AgAu3Al4S2Te6 (P1); vdW-DF-cx (remark: doubtful: it includes the strain energy of another functional's geometry); enthalpy of formation -0.29 eV atom⁻¹
KEuPdO3(100) surface (No. 12), 6.3 Å film; SevenNet-0 (machine-learned potential); surface energy 0.49 J/m^2
AgAlTeSe (No. 24); HSE; excess enthalpy over a mechanical mixture of I-42d AgAlTe2 and I-42d AgAlSe2 14.69 meV per atom
sulphotsumoite (Bi3Te2S), Zn_Bi center (next to 3 Bi), 5.56% Zn; r2SCAN+D3(BJ) (remark: doubtful: the moment doesn't fit the electron count, so bands are partly filled on this k-mesh); calculated ε(lowest unoccupied) − ε(highest occupied) 0.000 eV
Sn2SiGe2 (No. 8), P_Ge center (next to 1 Ge, 1 Si and 2 Sn), 6.25% P; HISS; electronic density of states near the Fermi level (within about 0.4 eV) 0.153 states/eV per atom
Pd5Sn(100) surface (No. 65), 8.0 Å film; HISS; electron work function 4.87 eV
U2Ir2In (No. 127), Sn_In center, 1 in 6; r²SCAN (remark: doubtful: it includes the strain energy of another functional's geometry); substitutional energy -0.20 eV
Pt5PdCo5Ni (No. 8); GGA-PBEsol; magnetic moment 1.02 Bohr magnetons per atom